DFT-PBEsol run on MnP-type palladium monosilicide(001) surface, 9.1 Å thin film finished: mean nearest-neighbor separation = 2.414 Å, slab thickness between the outermost nuclei = 7.996 Å, separation of the closest pair of atoms = 2.393 Å